Computed values

- rhombohedral Bi₂GeS₄ (space group R3̄m, no. 166): r2SCAN+rVV10 volume 24.3 Å³/atom